{"formula": "NaHgI3", "sg": "C2/c", "xc": "hybrid DFT (HSE06)", "theoretical E_g^dir [eV]": 2.52}
{"formula": "monoclinic Al2Ta3Si4", "sg": "#5", "xc": "DFT (r2SCAN)", "volume per atom [Å³ per atom]": 15}
{"formula": "hexagonal NbMgN2", "sg": "#194", "xc": "DFT (r2SCAN)", "density ρ [g/cc]": 5.81, "energy relative to the most stable decomposition products [meV/atom]": 60, "cohesive energy of the solid [eV per atom]": 5.68, "DOS at E_F [per eV per atom]": 0.33}
{"formula": "hexagonal Mo6SrTe6", "sg": "#174", "xc": "DFT (r2SCAN)", "equilibrium crystal shape (ECS) elongation": 3.99, "flatness of the equilibrium crystal shape": 1, "Wulff-shape surface energy Σγ_hkl A_hkl/ΣA_hkl [J/m²]": 0.31, "5 nm particle formation energy [eV per atom]": -0.469, "ECS sphericity": 0.78}
{"formula": "hexagonal FeNbB", "sg": "#189", "xc": "DFT (r2SCAN)", "energy cost of the most favourable interchange of two atoms of different species [eV]": 3.15}
{"formula": "orthorhombic Nb3PN", "sg": "#63", "case": "(130) facet", "xc": "DFT (r2SCAN)", "work function Φ [eV]": 3.8}
{"formula": "tetragonal Hf3GeO8", "sg": "#121", "xc": "r2SCAN+rVV10", "modulus of rigidity [GPa]": 61, "Young's modulus [GPa]": 167}
{"formula": "cubic Mn7GeN2", "sg": "#225", "case": "(210) facet", "xc": "r2SCAN+rVV10", "specific surface energy [J/m²]": 1.7}